Within PBEsol, half-Heusler PtTiGe (No. 216) is found to have a mean electron mass of 0.54 m_e.
trigonal GaInScN3 (No. 156) was studied in PBEsol, where its mean electron mass equals 0.37 m_e.
Within PBEsol, zinc blende InP (+2.4% strain applied along the [111] axis) is found to have a mean electron mass of 0.04 m_e. Experiment gives unstrained InP (F-43m) an electron mass of 0.077 m_e (conductivity).
Within LDA, LiF (Fm-3m) (at 6 GPa) is found to have a mean electron mass of 0.97 m_e.
tetragonal TiSiO4 (No. 119) was studied in RPBE (remark: doubtful: the cell's symmetry or starting geometry may have kept it from a lower structure), where its mean electron mass equals 3.70 m_e.
tetragonal Zn2MgO3 (No. 119) (+1.5% strain applied along the [001] axis) was studied in GLLB-SC, where its mean electron mass equals 0.32 m_e.
Within PBEsol, alpha-PbO2-type TiO2 (remark: doubtful) is found to have a mean electron mass of 1.95 m_e. Experimentally, TiO2 (anatase, I41/amd) has an electron mass of 1 m_e (single crystal).
Within GLLB-SC, KBiS2 (R-3m) is found to have a mean electron mass of 0.32 m_e.
Within PBEsol, half-Heusler NiHfSi is found to have a mean electron mass of 0.60 m_e.
antifluorite Na2O was studied in PBEsol, where its mean electron mass equals 0.32 m_e.
tetragonal GaAgS2 (No. 122) (at the lattice parameters of AgGaSe2) was studied in GLLB-SC, where its mean electron mass equals 0.16 m_e.
Within PBE, Na2BeO2 (I4/mmm) is found to have a mean electron mass of 0.44 m_e.
zinc-blende CdTe (F-43m) (+1.5% biaxial strain in the (001) plane) was studied in PW91, where its mean electron mass equals 0.06 m_e. When unstrained CdTe (zincblende, F-43m) is measured, the electron mass is 0.11 m_e (300 K).
Within GLLB-SC, GeC (R-3m) (-1.2% uniaxial strain along [0001]) is found to have a mean electron mass of 0.32 m_e.
3C-SiC (No. 216) (-1% strain applied along the [001] axis) was studied in GFN1-xTB (tight binding) (remark: doubtful: the result may have an error that comes from the set-up or the analysis), where its mean electron mass equals 0.43 m_e. In the lab, unstrained SiC (zincblende, F-43m) shows an electron mass of 0.31 m_e.
Within GFN1-xTB (tight binding), zinc blende BP (under an applied pressure of 2 GPa) is found to have a mean electron mass of 0.52 m_e. As measured, BP (zincblende, F-43m) at ambient pressure has an electron mass of 0.67 m_e (300 K).